First-principles data

Formula & Case & Method & Remark & Result \\
\hline
pristine Si(001)(2×1) & band of the antisymmetric C-H stretch of CH3 bonded to Si (2 modes per cell) at the reacting site after the step SiH3CH3(g) → SiH2CH3* + H* (at the two atoms of one dimer (bare Si and bare Si)), 2.4 nm² per periodic cell & GGA-PBEsol & not checked against measurements; the product may have lower forms & infrared band strength per cell for out-of-plane polarisation 1.2 km/mol \\
α-cristobalite SiO₂(101) surface with 4.9 single silanol groups per nm² & band of the O-H stretch of OH bonded to Si (one mode per cell) at the reacting site after the step O-H* + MoOCl4 → O-MoOCl3* + HCl, 1.6 nm² per periodic cell & GGA-PBEsol & not checked against measurements; the product may have lower forms; rough, from few k-points & in-plane infrared intensity I_x + I_y per cell 170 km/mol \\
β-Si3N4(0001) with 6.0 NH2 and 6.0 NH per nm² & band of the Si-N stretch of NH bonded to Hf and Si (mixed with the motion of the slab's own bonds; one mode per cell) at the reacting site after the step N-H* + HfCp(NMe2)3 → N-Hf(C5H5)(NMe2)2* + HNMe2, 1.5 nm² cell & rev-vdW-DF2 & not checked against measurements; the product may have lower forms & infrared band strength per cell for out-of-plane polarisation 150 km/mol \\